{"formula": "Zn2SSe", "sg": "Pmmn, #59", "xc": "DFT-PBEsol", "remark": "doubtful", "density of states within about 0.2 eV of the Fermi energy [states/eV per atom]": 0.235}
{"formula": "CsAuTe", "sg": "Cmcm, #63", "xc": "DFT-PBEsol", "remark": "without LO-TO splitting", "top zone-centre optical mode [1/cm]": 193}
{"formula": "Sc2HfN3", "sg": "P-3m1, #164", "xc": "PET-OMAD-S (machine-learned potential)", "remark": "without LO-TO splitting", "top zone-centre optical mode [1/cm]": 571}
{"formula": "Mg3Pd4Ga2", "sg": "P-3m1, #164", "case": "+1.2% (0001) biaxial strain", "xc": "DFT (r2SCAN)", "a [Å]": 4.429, "unit-cell edge length c [Å]": 8.294, "density ρ [g/cm^3]": 7.521, "avg. NN distance r_NN [Å]": 2.660, "distance from magnesium to the closest atom in its first coordination shell [Å]": 2.650, "maximum first-shell Mg–neighbour separation r_max [Å]": 3.293}
{"formula": "Pb3Hg2S4Se", "sg": "I-4m2, #119", "xc": "DFT (r2SCAN)", "V/N [Å³/atom]": 32.4}
{"formula": "Ti2MoAl3", "sg": "Cmmm, #65", "xc": "PET-OMat-S (machine-learned potential)", "formation energy [eV/atom]": -0.35}
{"formula": "Ti3TaCo4Al4", "sg": "Pmm2, #25", "case": "+0.5% (001) biaxial strain", "xc": "DFT-PBEsol", "V/N [Å³/atom]": 13.5}
{"formula": "ZrTi3Te8", "sg": "R-3m, #166", "xc": "HSEsol", "calculated band gap E_g [eV]": 0.00}
{"formula": "Ca2SbH", "sg": "P4/nmm", "xc": "DFT (r2SCAN)", "directionally averaged hole effective mass (harmonic mean) [m0]": 0.465, "G_VRH [GPa]": 33.62, "Young's modulus (Voigt–Reuss–Hill average) [GPa]": 80.75, "c11 [GPa]": 84.17, "c12 [GPa]": 26.88}
{"formula": "Sc2Bi2Sb2S9", "sg": "Cm, #8", "xc": "r2SCAN+D3(BJ)", "calculated smallest valence-to-conduction band gap at the same k-point [eV]": 1.331}
{"formula": "Cs2AgAuCl5F", "sg": "Fmm2", "xc": "hybrid DFT (HSE06)", "V/N [Å³/atom]": 30.5}
{"formula": "PtSi", "sg": "C2/m", "expt.": "PtSi (B31, Pnma): band gap = 0 eV (a metal, no gap)", "xc": "DFT-PBEsol", "calculated band gap E_g [eV]": 0.00}
{"formula": "Nb7Cu", "sg": "I4/mmm, #139", "case": "[001], [100] shear strain component = +1.8%", "xc": "DFT (r2SCAN)", "density of states within about 0.2 eV of the Fermi energy [states/eV per atom]": 1.005, "strain energy per atom [meV/atom]": 0.738, "tangential stress [GPa]": 0.727}
{"formula": "Cu2B2S3Se", "sg": "C2, #5", "case": "C2 ordered phase, 42% dissimilar pairs", "xc": "hybrid DFT (HSE06)", "V/N [Å³/atom]": 14.8}
{"formula": "Y2BiSe", "sg": "Fd-3m, #227", "xc": "DFT-PBEsol", "formation energy [eV/atom]": -1.41}
{"formula": "rhombohedral graphite (C)", "sg": "R-3m, #166", "case": "[0001] axis strained uniaxially by +2%", "xc": "rev-vdW-DF2", "strain energy per atom [meV/atom]": 0.319, "axial stress under uniaxial loading (tensile positive) [GPa]": 0.710}
{"formula": "La2Au2Cu", "sg": "C2/m, #12", "xc": "PET-MAD-S 1.6 (machine-learned potential)", "softest optical mode frequency at q = 0 (negative if unstable) [1/cm]": 38.05}
{"formula": "PdS2Br6", "sg": "P-1, #2", "xc": "rVV10", "formation energy [eV/atom]": -0.42}
{"formula": "CaAgBi", "sg": "P-6m2, #187", "case": "at the lattice parameters of CaAgSb", "xc": "DFT (LDA)", "density of states within about 0.2 eV of the Fermi energy [states/eV per atom]": 0.301}
{"formula": "Li2TiBr6", "sg": "P-31m", "xc": "HSE06+D3", "calculated smallest valence-to-conduction band gap at the same k-point [eV]": 2.809}
{"formula": "TiNb4N5", "sg": "C2/m, #12", "xc": "WC", "calculated band gap E_g [eV]": 0.00}
{"formula": "RbIBr2", "sg": "R-3m", "case": "+1.2% uniaxial strain along [0001]", "xc": "hybrid DFT (HSE06)", "V/N [Å³/atom]": 55.6}
{"formula": "Zn3HgSe4", "sg": "Pmm2, #25", "case": "Pmm2 ordering", "xc": "PBE0", "calculated band gap E_g [eV]": 2.16}
{"formula": "C6Cl4O6Ru2", "sg": "C2/m, #12", "case": "pressurized to 2 GPa", "xc": "rVV10", "remark": "doubtful", "directionally averaged hole effective mass (harmonic mean) [m0]": 4.351}
{"formula": "CuAl2O4 spinel", "case": "[111] axis strained uniaxially by +1%", "xc": "DFT (r2SCAN)", "remark": "doubtful: the cells may be in different spin or electronic states, so their differences needn't come from the stated change", "density of states within about 0.4 eV of the Fermi energy [states/eV per atom]": 0.366, "spin polarisation in the vicinity of the Fermi level [%]": -95.81, "maximum site-projected spin moment [μ_B]": 0.683}
{"formula": "Sr2Zn2As3", "sg": "C2/m, #12", "case": "-3.6% (001) biaxial strain", "xc": "DFT-PBEsol", "strain energy per atom [meV/atom]": 22.62, "half-trace of the in-plane stress tensor (compression negative) [GPa]": -4.275}
{"formula": "OsIn2", "sg": "Fddd, #70", "xc": "DFT (r2SCAN)", "formation energy [eV/atom]": 0.29}
{"formula": "BaAu2SnSeO3", "sg": "P1, #1", "xc": "SevenNet-0 (machine-learned potential)", "softest optical mode frequency at q = 0 (negative if unstable) [1/cm]": 39.95}
{"formula": "U2NiAgSn2", "sg": "P-6m2, #187", "xc": "DFT (r2SCAN)", "net magnetization [Bohr magnetons per atom]": 1.03}
{"formula": "Sc2FeAlC", "sg": "P4/mmm", "xc": "DFT (r2SCAN)", "V/N [Å³/atom]": 15.0}
{"formula": "CaMgPd2Si2", "sg": "P-3m1", "case": "-0.5% uniaxial strain along [11-20]", "xc": "DFT (r2SCAN)", "V/N [Å³/atom]": 18.2}
{"formula": "Ti2WAl2", "sg": "C2/m", "case": "+2.4% biaxial strain in the (001) plane, other dimensions held", "xc": "PET-OMat-S (machine-learned potential)", "strain energy per atom [meV/atom]": 17.73, "half-trace of the in-plane stress tensor (compression negative) [GPa]": 6.919}